In3BiO7 (space group Cmcm) was studied in PBEsol, where its E_form equals -1.30 eV atom⁻¹. orthorhombic NaH2SI (space group #51) was studied in PBEsol, where its E_form equals -0.66 eV atom⁻¹. Within vdW-DF2, orthorhombic BaMgAuGa2 (space group #44) is found to have an E_form of -0.58 eV atom⁻¹. Within HSE06, rhombohedral Mg6ZnS2Se5 (space group #160) is found to have an E_form of -1.37 eV atom⁻¹. monoclinic P2S (space group #11) was studied in PET-OMat-S+D3(BJ) (machine-learned potential), where its E_form equals -0.12 eV atom⁻¹. In experiments on P4S2 (phase not stated), the formation enthalpy is -104 kJ/mol (298 K). Within TM, SrCdSi (space group I-4m2) is found to have an E_form of -0.32 eV atom⁻¹. hexagonal Sn2Se3Te (space group #187) was studied in LDA (remark: doubtful: it includes the strain energy of another functional's geometry), where its E_form equals -0.12 eV atom⁻¹. Within SevenNet-l3i5 (machine-learned potential), tetragonal VTa2NbC4 (space group #123) is found to have an E_form of -0.55 eV atom⁻¹.